Calculated properties

GW (G0W0@r2SCAN) gives the (010) surface of GeSiO4 [Cmmm] (15.3 Å film) a calculated band gap of 5.69 eV. r2SCAN+SOC predicts that the CeP2Ru2(100) surface [No. 139] (4.0 Å film) has a calculated band gap of 0.00 eV. HSE06 gives a (100) film of CaPtAl (about 7 Å thick, with Si for the outermost Al) a calculated band gap of 0.00 eV. HSE06 predicts that the (100) surface of TiRhPtZn [I-4m2] (4.0 Å film) has a calculated band gap of 0.00 eV.